Calculated properties

rev-vdW-DF2 gives an antiparallel bilayer of CdI2-type ZnCl2 on HfS2 midway between AbC AcB and AbC BaC stacking (sites lettered from the bottom, anions in capitals, strained to a common lattice) (remark: not checked against measurements) an energy difference relative to the AbC AcB stacking configuration of 14.77 meV per unit cell, a d_int (distance between the layers' facing atomic planes) of 3.141 Å and an electrostatic potential of the top vacuum region relative to the bottom one of 77.0 mV.
rev-vdW-DF2 gives the ZrSSe/SnS2 heterobilayer (ZrSSe on top, ordered Se-Zr-S from the bottom) at the midpoint between the AbC AcB and AbC BaC stackings (sites lettered from the bottom, anions in capitals, strained to a common lattice) (remark: not checked against measurements; sensitive to the choice of valence shells) an energy difference relative to the AbC AcB stacking configuration of 10.23 meV per unit cell and a d_int (distance between the layers' facing atomic planes) of 3.110 Å.
r2SCAN+rVV10 gives a 180°-rotated stack of monolayer MgCl2 on monolayer HfS2 with its registry midway between AbC AcB and AbC BaC (sites lettered from the bottom, anions in capitals, strained to a common lattice) (remark: not checked against measurements) an energy difference relative to the AbC AcB stacking configuration of 13.78 meV per unit cell, a d_int (distance between the layers' facing atomic planes) of 3.218 Å and an electrostatic potential of the top vacuum region relative to the bottom one of 77.8 mV.
r2SCAN+rVV10 gives the HfSSe-on-SnS2 bilayer, AbC CbA stacked, with the HfSSe layer ordered S-Hf-Se upward (sites lettered from the bottom, anions in capitals, strained to a common lattice) (remark: not checked against measurements) an energy difference relative to the AbC AcB stacking configuration of 62.74 meV per unit cell, a d_int (distance between the layers' facing atomic planes) of 3.679 Å and an electrostatic potential of the top vacuum region relative to the bottom one of -98.3 mV.